Computed values

GGA-PBEsol run on InAl3N2As2 (space group P3m1) finished: ΔEf = -0.4 eV atom⁻¹
HSE06 hybrid DFT run on Ni4AuIn3 (space group P4/mmm) finished: DOS near EF (about ±0.2 eV) = 0.349 states/eV per atom
PET-OMat-S (machine-learned potential) run on In5AlP3As3 (space group P3m1) finished: average volume per atom = 27 Å3/atom
WC run on CoNi3S4 (space group P-43m) finished: magnetic moment = 0.2 μB per atom
GGA-PBEsol run on In3Ga2P4As (space group Imm2), under biaxial strain of -1.5% in the (001) plane (remark: without LO-TO splitting) finished: highest-frequency Γ mode without LO–TO splitting = 353 cm-1
DFT-LDA run on Zr2N2O (space group I4/mmm) finished: shear modulus (VRH average) = 39.14 GPa, Young's modulus (Voigt–Reuss–Hill average) = 108.7 GPa, C11 = 197.2 GPa, C12 = 137.0 GPa, C13 = 134.8 GPa
r2SCAN meta-GGA run on PbGe3O8 (space group Cmmm) finished: average volume per atom = 10 Å3/atom
MACE-MPA-0 (machine-learned potential) run on SrGeP (space group P4/nmm) finished: ΔEf = -0.7 eV atom⁻¹